DFT results

Zr2PdS6 [P-1] was studied in r²SCAN (remark: doubtful), where its mean electron mass equals 0.42 electron masses.

Within HISS, CaYAsS [R3m] (remark: doubtful) is found to have a mean electron mass of 0.30 electron masses.

RbLuO2 [P63/mmc] was studied in r2SCAN+D3(BJ), where its mean electron mass equals 0.57 electron masses.

Al2Ga3PAs4 [Cm, monoclinic] was studied in GGA-PBEsol, where its mean electron mass equals 0.08 electron masses.

Within r²SCAN, a sheet of ZrSn2PtSe8 [C2] (2 layers) is found to have a mean electron mass of 0.83 electron masses.

A two-dimensional crystal of AlGaSe3 [C2/m, monoclinic] (2 monolayers) was studied in r2SCAN+D3(BJ) (remark: doubtful), where its mean electron mass equals 1.02 electron masses.

Within r²SCAN, Cd4KRbCs2P4 [C2/m, monoclinic] is found to have a mean electron mass of 0.08 electron masses.

A sheet of Hf2SSe3 [P2/m] (2 layers) was studied in rVV10, where its mean electron mass equals 0.36 electron masses.

CdCa2O3 [Immm, orthorhombic] was studied in OFR2, where its mean electron mass equals 0.33 electron masses.

In experiments on SiC (alpha, wurtzite, P63mc), the electron mass is 0.6 m_e (300 K). SiC [Cmc21] was studied in r²SCAN (remark: doubtful), where its mean electron mass equals 0.53 electron masses.

InPtTa [F-43m, cubic] was studied in HSE, where its mean electron mass equals 0.65 electron masses.

InSb3STe5 [Cm, monoclinic] was studied in r2SCAN+D3(BJ), where its mean electron mass equals 0.20 electron masses.